Computed values

* B impurity at the Σ19 (331)/[1-10] symmetric tilt boundary of fcc Cu, interstitial occupancy, solute areal density of 3.59×10¹⁴ cm⁻²: DFT (r2SCAN) shortest B–Cu interatomic distance 2.09 angstrom, nearest-neighbor B-B distance (shortest) 2.53 angstrom, Bader partial charge on the B solute -0.29 e, additional expansion perpendicular to the boundary plane vs. the clean boundary 0.17 angstrom